Calculated properties

Crystal  Space group  Method  Formation energy [eV per atom]
tetragonal Mg5Zn3  #139  r²SCAN  -0.04
HfTa2Si  Cmcm  r²SCAN  -0.51